crystal & system & functional & remark & log10 of net reaction events per site per second at 150 °C, disregarding competing reactions & log10 of net reaction events per site per second at 250 °C, disregarding competing reactions & log10 of net reaction events per site per second at 350 °C, disregarding competing reactions & log10 of net reaction events per site per second at 450 °C, disregarding competing reactions \\
\hline
amorphous HfO2 with 6.7 OH per nm² & reaction MoOCl4 → MoOCl4* (in which the surface's O-H bond parts), 1.19 nm² cell, gas at 10 Pa & transition-state theory on optB88-vdW//r2SCAN+rVV10 & r2SCAN+rVV10 missed its lab check on sticking probabilities; a structure isn't fully relaxed; includes a rearrangement of the surface; its electronic state is in doubt; one patch of a glass that a learned potential made; other bonds change too; with estimated vibrations & -7.9 & -4.1 & -1.5 & -0.5 \\